Calculated properties

| Compound | Space group | Case | Functional | Remark | Result |
|---|---|---|---|---|---|
| Nb5Ge3 | I4/mcm | (112) surface | r2SCAN | - | work function 3.77 eV |
| Ag8Se | I4/mmm | - | r²SCAN+rVV10 | - | density 9.97 g/cm³; energy above competing phases 36 meV/atom; cohesive energy 3.12 eV/atom; states at Fermi level 0.22 per eV per atom |
| RbCu3O2 | P-3m1 | - | r2SCAN | - | volume 19.4 Å³ per atom |
| Be₈Mg₇NbP₃₂Si₁₆ | I4̄ | - | r2SCAN | - | bulk modulus 88 GPa |
| cesium sodium gadolinium iodide (Cs₂NaGdI₆) | Fm3̄m | - | r²SCAN+U, at the ground state's structure | - | estimated depth of Ce³⁺'s 5d level below the conduction band 0.58 eV |
| Mo3N2 | R-3m | - | PBEsol | - | formation energy -0.50 eV per atom |
| β-NaFeO2-type InLiS₂ | - | - | HSE06 with spin-orbit coupling | - | excess of the least direct gap over the band gap by HSE06 with spin-orbit coupling 0.00 eV; narrowing of HSE06's band gap by spin-orbit coupling 0.03 eV |
| Sr15Ni16CrO48 | P1 | - | r²SCAN+U | - | volume 12.0 Å³ per atom |
| Ti2V2C3 | C2/m | - | r²SCAN+rVV10 | - | shear modulus 159 GPa; Young's modulus 385 GPa |
| Zr-Tc-Al compound Zr₂TcAl | Fm3̄m | - | r2SCAN | - | theoretical band gap 0.00 eV |
| Zr3SiN | Cmcm | (130) surface | r2SCAN | - | adsorption energy of F by r2SCAN -3.104 eV |
| uranium palladium antimonide (UPdSb₂) | P4/nmm | - | r²SCAN+rVV10 | - | magnetic moment 0.00 μB per atom |
| Ba-Ag-Sn compound Ba₃Ag₄Sn₄ | Immm | (121) surface | r2SCAN | - | work function 3.33 eV |
| SnSb2Te4 | R-3m | - | the study of doping limits (r²SCAN+rVV10, against HSE06's band edges) | - | n-type doping limit below the conduction-band bottom 0.422 eV; p-type doping limit above the valence-band top -0.24 eV |
| lanthanum platinum germanide (La₂PtGe) | P2₁/m | - | r²SCAN+rVV10 | - | bulk modulus 75 GPa |
| ilmenite-type GeO₃Zn | - | Mgᵢ | the study of a defect (r²SCAN, against HSE06's band edges) | - | defect's formation energy in mid-gap, under the growth that favours it 0.32 eV; interstitial's formation energy in mid-gap, from its element -3.31 eV |
| lithium barium magnesium antimonide (Li₃Ba₂MgSb₄) | P4̄m2 | - | r²SCAN+rVV10 | the magnetic order is undecided | largest atomic moment 0.06 μB; magnetisation 0.03 T; size of the spin polarisation at Fermi level 40 %; lead of parallel spins over the best other order 2 meV per magnetic atom |
| praseodymium mercury silicide (Pr₂HgSi₂) | P4/mbm | (110) surface | r2SCAN | - | surface energy 0.96 J/m² |
| magnesium mercury sulfide (Mg₂HgS₃) | Fdd2 | - | HSE06 | - | theoretical least direct gap 2.75 eV; theoretical band gap with spin-orbit coupling 2.74 eV; density 4.04 g/cm³; energy above competing phases 15 meV/atom |
| As₂CdO₈Zr | C2/m | - | r²SCAN+rVV10 | - | density 4.88 g/cm³; energy above competing phases 59 meV/atom; cohesive energy 5.01 eV/atom |
| Y2ThN | Immm | - | r²SCAN+rVV10 | the magnetic order is undecided | magnetic moment 0.15 μB per atom |
| MnCoNiSn | P4/nmm | - | r2SCAN | - | bulk modulus 157 GPa |
| magnesium cobalt boride (MgCo₄B₄) | P4₂/nmc | - | r2SCAN | - | magnetic moment 0.00 μB per atom |
| GdGeNaO₄ | Pnma | - | HSE06 | - | theoretical least direct gap 5.57 eV; theoretical band gap with spin-orbit coupling 5.45 eV |
| BaHfN2 | P4/nmm | - | r²SCAN+rVV10 | - | bulk modulus 116 GPa |
| ilmenite-type CaO₃Sn | - | V_O× | HSE06 | - | change of the net moment by a vacancy 0.00 μB |
| Cu₂PbS₄Si | P3₂21 | - | r2SCAN | - | theoretical least direct gap 1.79 eV |
| Th3P4-type N₄Zr₃ | - | Feᵢ | r2SCAN | - | binding energy of one added Fe atom -5.23 eV; volume that one added Fe atom takes up 30.3 Å³; change of the cell's net moment with one Fe atom added 2 μB |
| thallium oxide (Tl₂O) | R3̄m | - | r2SCAN | - | electronic permittivity by r2SCAN 11.56 |
| indium ruthenium oxide (InRuO₄) | I4₁md | - | r2SCAN | - | largest atomic moment 1.39 μB; magnetisation 0.00 T; lead of parallel spins over the best other order -114 meV per magnetic atom |
| magnesium mercury selenide (Mg₂HgSe₃) | I4̄m2 | - | r²SCAN+rVV10 | - | volume 26.9 Å³ per atom |
| LaGd3 | P63/mmc | - | r2SCAN | - | volume 35.4 Å³ per atom |